{"compound": "tetragonal lead ferrotantalate (Pb₂FeTaO₆)", "space_group": "P4/mmm", "method": "r2SCAN+U", "calculated minimum direct band gap [eV]": 2.36}